Simulation summary

## SrAl₂Ag (space group P4/mmm, no. 123)
PBEsol results
elastic constant C33: 108.2 GPa
elastic constant C44: 47.18 GPa
Poisson's ratio (Hill average): 0.284

## wurtzite MgO (space group P6₃mc, no. 186), constrained to the ZnO lattice
PBE+D3 results
elastic constant C33: 167.9 GPa
elastic constant C44: 45.19 GPa
Poisson's ratio (Hill average): 0.343
longitudinal speed of sound in a polycrystal: 8.107 km/s
transverse speed of sound in a polycrystal: 3.967 km/s
elastic Debye temperature: 578.4 K
expt.: MgO (phase not stated): Poisson's ratio 0.18 (zero pressure); unstrained MgO (periclase, Fm-3m): transverse speed of sound 6.01 km/s, Debye temperature 946 K (single crystal); unstrained MgO (rock salt, Fm-3m): longitudinal speed of sound 9.707 km/s (300 K, Hill average from single-crystal constants, ultrasonic pulse)

## MgBr₂ (space group R3̄m, no. 166)
PBE+D3(BJ) results
elastic constant C33: 22.25 GPa
elastic constant C44: 4.91 GPa
Poisson's ratio (Hill average): 0.261

## KAg₂NbS₄ (space group I4̄2m, no. 121)
PBE results
elastic constant C33: 27.06 GPa
elastic constant C44: 9.46 GPa
Poisson's ratio (Hill average): 0.402
longitudinal speed of sound in a polycrystal: 3.280 km/s
transverse speed of sound in a polycrystal: 1.326 km/s
elastic Debye temperature: 150.9 K

## wurtzite CdSe (space group P63mc)
BLYP results
elastic constant C33: 70.13 GPa
elastic constant C44: 11.97 GPa
Poisson's ratio (Hill average): 0.337
longitudinal speed of sound in a polycrystal: 3.421 km/s
transverse speed of sound in a polycrystal: 1.698 km/s
elastic Debye temperature: 179.4 K
expt.: C33 84.5 GPa (wurtzite), C44 13.17 GPa (hexagonal), Poisson's ratio 0.37, longitudinal speed of sound 3.57 km/s (single crystal, low temperature, resonant Brillouin scattering), transverse speed of sound 1.54 km/s (300 K), Debye temperature 181 K

## Hf2SnSiO8 (space group I-4m2)
PBEsol results
elastic constant C33: 446.3 GPa
elastic constant C44: 54.55 GPa
Poisson's ratio (Hill average): 0.354
longitudinal speed of sound in a polycrystal: 6.411 km/s
transverse speed of sound in a polycrystal: 3.047 km/s
elastic Debye temperature: 447.8 K

## ordered Sc₀.₇₅Ga₀.₂₅N (space group P4/mmm, no. 123), constrained to the Sc₃InN₄ lattice
PBE results
elastic constant C33: 219.3 GPa
elastic constant C44: 142.5 GPa
Poisson's ratio (Hill average): 0.191
longitudinal speed of sound in a polycrystal: 8.085 km/s
transverse speed of sound in a polycrystal: 4.995 km/s
elastic Debye temperature: 717.6 K

## LiC (space group I4₁/acd, no. 142)
PBEsol results
elastic constant C33: 79.29 GPa
elastic constant C44: 22.57 GPa
Poisson's ratio (Hill average): 0.244
longitudinal speed of sound in a polycrystal: 7.589 km/s
transverse speed of sound in a polycrystal: 4.419 km/s
elastic Debye temperature: 646.7 K

## CsBiMo2O8 (space group P-3m1)
PBEsol results
elastic constant C33: 24.51 GPa
elastic constant C44: 8.94 GPa
Poisson's ratio (Hill average): 0.307
longitudinal speed of sound in a polycrystal: 2.933 km/s
transverse speed of sound in a polycrystal: 1.547 km/s
elastic Debye temperature: 184.3 K

## GaPO4 (space group I-4)
r2SCAN results
elastic constant C33: 62.25 GPa
elastic constant C44: 18.04 GPa
Poisson's ratio (Hill average): 0.205
longitudinal speed of sound in a polycrystal: 4.217 km/s
transverse speed of sound in a polycrystal: 2.570 km/s
elastic Debye temperature: 343.6 K

## SiGe (space group R-3m)
AM05 results
elastic constant C33: 170.9 GPa
elastic constant C44: 50.34 GPa

## LiBeAs (space group P6₃/mmc, no. 194)
PBE results
elastic constant C33: 44.96 GPa
elastic constant C44: 17.44 GPa
Poisson's ratio (Hill average): 0.208
longitudinal speed of sound in a polycrystal: 5.475 km/s
transverse speed of sound in a polycrystal: 3.323 km/s
elastic Debye temperature: 436.9 K

## ordered AlP₀.₅As₀.₅ (space group R3m, no. 160)
PBEsol results
elastic constant C33: 153.2 GPa
elastic constant C44: 37.44 GPa
hole mass (harmonic mean over directions): 0.277 m_e

## YSc₂N₃ (space group I4/mmm, no. 139)
r2SCAN results
elastic constant C33: 378.2 GPa
elastic constant C44: 151.9 GPa
Poisson's ratio (Hill average): 0.194
longitudinal speed of sound in a polycrystal: 8.921 km/s
transverse speed of sound in a polycrystal: 5.499 km/s
elastic Debye temperature: 775.4 K

## Sc2GaN3 (space group I4/mmm), on the lattice of Sc2InN3
PBE results
elastic constant C33: 172.6 GPa
elastic constant C44: 135.6 GPa
Poisson's ratio (Hill average): 0.191
longitudinal speed of sound in a polycrystal: 7.459 km/s
transverse speed of sound in a polycrystal: 4.610 km/s
elastic Debye temperature: 659.9 K

## anti-Ruddlesden–Popper Ca₄As₂O
r2SCAN results
elastic constant C33: 119.3 GPa
elastic constant C44: 41.52 GPa
Poisson's ratio (Hill average): 0.206
longitudinal speed of sound in a polycrystal: 6.022 km/s
transverse speed of sound in a polycrystal: 3.665 km/s
elastic Debye temperature: 425.4 K